Formula  Space group  Functional  net magnetization [μ_B/atom]
cubic Sc₃SiO  Pm-3m  r2SCAN meta-GGA  0.00